We ran r2SCAN0 on aluminium arsenite (AlAsO₃) (space group R3̄, no. 148) and found that its calculated min. direct gap is 6.92 eV, its density is 3.85 g/cm³ and its energy relative to the most stable decomposition products is -10 meV/atom.

We ran r2SCAN+rVV10 on Bi₄CaS₇ (space group Cm, no. 8) and found that its volume per atom is 26 Å³ per atom.